compound	case	theory	product Si-Br bond length (new bond) [Å]
Si(111), with one H on each top Si atom	etch step (*Si)GeBr3 + Br2(g) → *SiBr + GeBr4(g) (Br2 breaking the last Ge-Si back bond), 1.15 nm² cell	r2SCAN+rVV10	2.26